Al<sub>2</sub>O<sub>3</sub>/In<sub>0.5</sub>Ga<sub>0.5</sub>As(110) interface, As atom (bonded to 1 H at 1.52 Å, 2 Ga at 2.48 to 2.56 Å and 1 In at 2.67 Å; 1.1 Å into the In0.5Ga0.5As from the interface) in a stack by HSE06 hybrid DFT (remark: one small model of the interface; the alloy is an ordered stand-in) -> ground-state IAO charge of As -0.12 e
coherently strained AlAs on GaAs(001), As atom (bonded to 2 Al at 2.45 Å and 2 Ga at 2.46 Å; 0.7 Å into the GaAs from the interface) in a stack by HSE06 hybrid DFT (remark: one small model of the interface) -> ground-state IAO charge of As -0.21 e
coherently strained In<sub>0.5</sub>Ga<sub>0.5</sub>As on InP(001), As atom (bonded to 1 Ga at 2.48 Å and 3 In at 2.62 to 2.63 Å; 0.8 Å into the In0.5Ga0.5As from the interface) in a stack by HSE06 hybrid DFT (remark: one small model of the interface; the alloy is an ordered stand-in) -> ground-state IAO charge of As -0.22 e
coherently strained Al<sub>0.25</sub>Ga<sub>0.75</sub>As on GaAs(001), As atom (bonded to 4 Ga at 2.45 to 2.46 Å; 0.7 Å into the GaAs from the interface) in a stack by HSE06 hybrid DFT (remark: one small model of the interface; the alloy is an ordered stand-in) -> ground-state IAO charge of As -0.08 e